Calculated properties

La₃YTi₄O₁₄ in R3̄m, no. 166 / r²SCAN / shear modulus 98 GPa / Young's modulus 251 GPa
P4O7S in P-1 / r²SCAN+rVV10 / shear modulus 7 GPa / Young's modulus 19 GPa
Ba₂MnO₃ in C2/c, no. 15 / r²SCAN+U / shear modulus 36 GPa / Young's modulus 93 GPa
Ru₂Zn₃Sn₂ in Pnma, no. 62 / r²SCAN+rVV10 / shear modulus 70 GPa / Young's modulus 180 GPa
Fe₇Ni in Im3̄m, no. 229 / r²SCAN / shear modulus 91 GPa / Young's modulus 235 GPa
cubic CdMn₇O₁₂ / r²SCAN / shear modulus 82 GPa / Young's modulus 219 GPa
SrPtZn₄ in P6̄m2, no. 187 / r²SCAN / shear modulus 28 GPa / Young's modulus 75 GPa
orthorhombic YCrO₃ / r²SCAN / shear modulus 106 GPa / Young's modulus 271 GPa
CeMn₄Al₈ in I4/mmm, no. 139 / r²SCAN / shear modulus 78 GPa / Young's modulus 180 GPa
MnPd19 in P4/mmm / r²SCAN / shear modulus 57 GPa / Young's modulus 156 GPa
CdSbP in C2, no. 5 / r²SCAN+rVV10 / shear modulus 22 GPa / Young's modulus 55 GPa
CaIn₁₀O₁₆ in R3m, no. 160 / r²SCAN / shear modulus 37 GPa / Young's modulus 101 GPa